First-principles data

With PBE0-D3(BJ), we obtain for the gas-phase reaction CuI → Cu + I a bond dissociation enthalpy at 298 K of 266.7 kJ/mol and a reaction entropy at 298 K and 1 bar of 91 J/(mol K).

With ωB97M-V//PBE0-D3(BJ), we obtain for the gas-phase reaction InCl2(NHiPr) → InCl2 + NHiPr (remark: not checked against measurements) a bond dissociation enthalpy at 298 K of 265.4 kJ/mol, a Gibbs energy of reaction at 298 K and 1 bar of 210 kJ/mol, a Gibbs energy of reaction at 500 K and 1 bar of 170 kJ/mol and a Gibbs energy of reaction at 700 K and 1 bar of 130 kJ/mol.

With ωB97M-V//PBE0-D3(BJ), we obtain for the gas-phase reaction Hf(iPr)(NMe2)3 → Hf(NMe2)3 + iPr (remark: not checked against measurements) a bond dissociation enthalpy at 298 K of 297.4 kJ/mol, a Gibbs energy of reaction at 298 K and 1 bar of 241 kJ/mol, a Gibbs energy of reaction at 500 K and 1 bar of 201 kJ/mol and a Gibbs energy of reaction at 700 K and 1 bar of 162 kJ/mol.

With r²SCAN-D4//PBE0-D3(BJ), we obtain for the gas-phase reaction AlF3 → AlF2 + F (remark: not checked against measurements) a bond dissociation enthalpy at 298 K of 629.1 kJ/mol.

Calculations on the gas-phase reaction SiFCl3 → SiCl3 + F with ωB97M-V//PBE0-D3(BJ) yield a bond dissociation enthalpy at 298 K of 644.2 kJ/mol, a Gibbs energy of reaction at 298 K and 1 bar of 600 kJ/mol, a Gibbs energy of reaction at 500 K and 1 bar of 570 kJ/mol and a Gibbs energy of reaction at 700 K and 1 bar of 540 kJ/mol.

Calculations on the gas-phase reaction ZrF3Cl → ZrF2Cl + F with PBE0-D3(BJ) (remark: not checked against measurements) yield a bond dissociation enthalpy at 298 K of 631.2 kJ/mol and a reaction entropy at 298 K and 1 bar of 145 J/(mol K).

Calculations on the gas-phase reaction BF3(SMe2) → BF3 + Me2S with ωB97M-V//PBE0-D3(BJ) (remark: this method missed its lab check) yield a bond dissociation enthalpy at 298 K of 41.6 kJ/mol, a Gibbs energy of reaction at 298 K and 1 bar of -3 kJ/mol, a Gibbs energy of reaction at 500 K and 1 bar of -34 kJ/mol and a Gibbs energy of reaction at 700 K and 1 bar of -64 kJ/mol.

Calculations on the gas-phase reaction AsH2I → AsH2 + I with CCSD(T)//PBE0-D3(BJ) yield a bond dissociation enthalpy at 298 K of 196.0 kJ/mol.

Calculations on the gas-phase reaction HfF4(NMe3) → HfF4 + NMe3 with ωB97M-V//PBE0-D3(BJ) (remark: not checked against measurements) yield a bond dissociation enthalpy at 298 K of 118.1 kJ/mol, a Gibbs energy of reaction at 298 K and 1 bar of 70 kJ/mol, a Gibbs energy of reaction at 500 K and 1 bar of 36 kJ/mol and a Gibbs energy of reaction at 700 K and 1 bar of 3 kJ/mol.

Calculations on the gas-phase reaction InH2Me → InHMe + H with CCSD(T)//PBE0-D3(BJ) (remark: not checked against measurements) yield a bond dissociation enthalpy at 298 K of 299.8 kJ/mol.

Calculations on the gas-phase reaction SiMe3(acac) → SiMe3 + acac (acac: acetylacetonato) with PBE0-D3(BJ) (remark: not checked against measurements) yield a bond dissociation enthalpy at 298 K of 389.4 kJ/mol and a reaction entropy at 298 K and 1 bar of 191 J/(mol K).

With PBE0-D3(BJ), we obtain for the gas-phase reaction La(OAc)3 → La(OAc)2 + OAc (remark: not checked against measurements; the functionals disagree widely) a bond dissociation enthalpy at 298 K of 555.8 kJ/mol and a reaction entropy at 298 K and 1 bar of 171 J/(mol K).